Simulation summary

| formula | symmetry | method | remark | formation energy [eV/atom] | experiment |
|---|---|---|---|---|---|
| Cs₂FI | P4/mbm | LDA | - | -2.27 | - |
| NaCl-type tin antimonide | - | PBE | - | 0.01 | - |
| SnSi₃O₈ | C2 | r²SCAN+rVV10 | doubtful: it includes the strain energy of another functional's geometry | -2.66 | - |
| halite (common salt) | - | PBE | - | -1.84 | formation enthalpy = -411.3 kJ/mol (cubic, 298 K) |